Compound  Symmetry  Functional  Result  measured
(111) AuGe3La4 surface  Pmm2  r²SCAN  r2SCAN molecular adsorption energy of NH3 -0.84 eV  -
FInO3Te  P2_1/c  HSE06+D3  ΔE_f -1.58 eV atom⁻¹  -
GaTe3Y  Cmc2_1  rev-vdW-DF2  calculated bandgap 0.29 eV  -
orthorhombic BaCu2S2  -  r²SCAN  ΔE_f -1.12 eV atom⁻¹  -
Ag2HgSe2SnTe2  C2  HSE06+D3  magnetization M 0.00 μ_B/atom  -
(112) Ag3Li surface  I4/mmm  r²SCAN  meta-GGA (r2SCAN) adsorption energy for *H -0.06 eV; meta-GGA (r2SCAN) adsorption energy for *S -1.09 eV; r²SCAN adsorption energy difference ΔE_H* − ΔE_S* 1.02 eV  -
(11-20) AlAsGaSb surface  R3m  r2SCAN+rVV10  ionisation energy 5.04 eV  -
S3Ta2  P2_1/m  r²SCAN  volume 17.8 Å3/atom  -
CGa2Ta3  P4_132  r²SCAN  volume 14.5 Å3/atom  -
Cu2S2SiTe2Zn  Fmm2  r²SCAN  volume 22.0 Å3/atom  -
(101) Si4Ti3Zr2 surface  P2_1/c  r²SCAN  surface energy σ 2.29 J/m^2  -
Ca2GeO4  Pnma  r2SCAN+U  magnetization M 0.00 μ_B/atom  -
(111) Nb2O15P4 surface  P2_1  r²SCAN  surface energy σ 0.82 J/m^2  -
(111) Pd7Ti3 surface  P4/mmm  r²SCAN  surface energy σ 1.70 J/m^2  -
hexagonal tantalum disilicide  -  r²SCAN  ΔE_f -0.45 eV atom⁻¹  formation enthalpy -119.2 kJ/mol (298 K)
Ag16O48PdTa15  R-3  r²SCAN  crystal density 9.17 g/cc; ΔE vs. competing phases 22 meV/atom; energy of cohesion 5.92 eV atom⁻¹; density of states at the Fermi level 0.31 per eV per atom  -